First-principles data

DFT (r2SCAN) run on HfYSbO6 (P-31c), Sb-121 Mossbauer data finished: δ(Sb) relative to InSb = 8.34 mm/s, Sb quadrupole coupling constant = -1.19 mm/s, V_zz(Sb) = 2.71 ×10²¹ V/m², EFG asymmetry parameter η at the Sb site = 0.00
r2SCAN+rVV10 shifted to the HSE06 gap run on rhombohedral CsGeBr3 (R3m) finished: index of refraction at 589 nm for light polarized perpendicular to the c-axis = 2.59, index of refraction along c at a wavelength of 589 nm = 2.53